According to DFT (r2SCAN), Pd3Sn2Ge (P21/c) has a shear modulus of 37 GPa and a Young's modulus of 101 GPa. According to DFT (r2SCAN), a neutral O vacancy in La4CuAl3O12 (P21/c) (O-rich) has a formation energy of 1.6 eV.